First-principles data

formula, space group, case, theory, result, expt.
Fe3CrO6, P1, -, r²SCAN+U, ρ_calc 4.85 g/cm^3; E_compound − E_competing phases 54 meV per atom, -
Cr2CsF6, I41/amd, -, r²SCAN+U, ρ_calc 4.04 g/cm^3; E_compound − E_competing phases 10 meV per atom; total density of states (TDOS) at EF 0.15 per eV per atom, -
ReTaTe4, Pmma, -, r²SCAN+rVV10, ρ_calc 9.28 g/cm^3; cohesion energy 4.64 eV per atom, -
NaLiReAl, P4/nmm, no spin, r²SCAN, ρ_calc 5.39 g/cm^3; cohesion energy 3.54 eV per atom; total density of states (TDOS) at EF 0.35 per eV per atom, -
CaMn4O8, P-1, -, r²SCAN+U, ρ_calc 3.82 g/cm^3; E_compound − E_competing phases 58 meV per atom, -
CuFeMnTe4Tl2, P4222, -, r²SCAN+rVV10, ρ_calc 7.13 g/cm^3; E_compound − E_competing phases 14 meV per atom; cohesion energy 3.31 eV per atom, -
S2ScTl, P63/mmc, -, GGA-PBE, ρ_calc 5.53 g/cm^3; E_compound − E_competing phases -44 meV per atom; cohesion energy 4.45 eV per atom, -
TlAlTe2, I4/mcm, -, r²SCAN, ρ_calc 6.31 g/cm^3; E_compound − E_competing phases -84 meV per atom; cohesion energy 3.12 eV per atom, -
FeNaO8Rh2, P2/c, -, r²SCAN+U, ρ_calc 5.02 g/cm^3; E_compound − E_competing phases 143 meV per atom; total density of states (TDOS) at EF 0.16 per eV per atom, -
NaNbV2O8, Pnma, -, r²SCAN+rVV10, ρ_calc 3.30 g/cm^3; E_compound − E_competing phases 41 meV per atom; cohesion energy 5.99 eV per atom, -
CdCu2S4Si, I-42m, -, r²SCAN+rVV10, ρ_calc 4.36 g/cm^3; E_compound − E_competing phases -15 meV per atom; cohesion energy 3.98 eV per atom, "CdCu2S4Si (wurtz-stannite, Pmn21): density 4.258 g/cm³ (300 K, X-ray)"
AgAlI4, I-4, -, GGA-PBE, ρ_calc 3.96 g/cm^3; E_compound − E_competing phases -32 meV per atom; cohesion energy 2.44 eV per atom, -
ilmenite-type MnO3Zn, -, -, r²SCAN+U, ρ_calc 5.72 g/cm^3; E_compound − E_competing phases 8 meV per atom, -
FeOI, Pmmn, -, r²SCAN+rVV10, ρ_calc 5.40 g/cm^3; E_compound − E_competing phases 62 meV per atom; cohesion energy 4.10 eV per atom, -
GaLiPtTi, F-43m, -, r²SCAN, ρ_calc 9.18 g/cm^3; E_compound − E_competing phases 184 meV per atom; cohesion energy 4.38 eV per atom; total density of states (TDOS) at EF 0.56 per eV per atom, -
ErRh2Si, R-3m, -, GGA-PBE, ρ_calc 10.06 g/cm^3; E_compound − E_competing phases 7 meV per atom; total density of states (TDOS) at EF 0.49 per eV per atom, -
H6INSi, P21/m, -, PBE+D3, ρ_calc 2.44 g/cm^3, -
Br4PtTl2, P4/mmm, -, r²SCAN, ρ_calc 6.30 g/cm^3; E_compound − E_competing phases 16 meV per atom; cohesion energy 2.89 eV per atom, -
LaPt2Rh3, P6/mmm, -, r²SCAN, ρ_calc 12.97 g/cm^3; E_compound − E_competing phases 24 meV per atom; cohesion energy 5.84 eV per atom; total density of states (TDOS) at EF 0.74 per eV per atom, -
double perovskite CaMoO6Sr2, -, -, r²SCAN, ρ_calc 4.90 g/cm^3; E_compound − E_competing phases -31 meV per atom; cohesion energy 5.77 eV per atom, -
MgZn2As2, P-3m1, -, r²SCAN+rVV10, ρ_calc 5.39 g/cm^3; E_compound − E_competing phases -29 meV per atom; cohesion energy 2.69 eV per atom, -
Co2NiPd, P42/mmc, -, r²SCAN, ρ_calc 9.84 g/cm^3; cohesion energy 4.51 eV per atom; total density of states (TDOS) at EF 0.739 per eV per atom, -
Cr5NaS8, P2/m, -, r²SCAN, ρ_calc 3.47 g/cm^3; cohesion energy 4.11 eV per atom, -
Sb, Im-3m, -, r²SCAN+rVV10, ρ_calc 7.63 g/cm^3; E_compound − E_competing phases 319 meV per atom; cohesion energy 2.48 eV per atom; total density of states (TDOS) at EF 0.59 per eV per atom, "Sb (R-3m): cohesive energy 62 kcal/mol (heat of sublimation); Sb (grey, R-3m): density 6.69 g/cm³"